Within DFT-HSE06, Ag4SiO4 (P42/n) is found to have a theoretical minimum direct band gap of 2.27 eV, a theoretical E_g (with SOC) of 1.98 eV, a ρ_calc of 6.36 g/cm³ and an energy above the lowest-energy combination of other phases of 4 meV atom⁻¹.